When gaseous CdH is calculated with PBE0-D3(BJ), the Cd-H distance (centre to ligand) is 1.769 Å, the intrinsic atomic orbital charge on the central Cd is 0.52 e and the Bader charge on the central Cd is 0.29 e.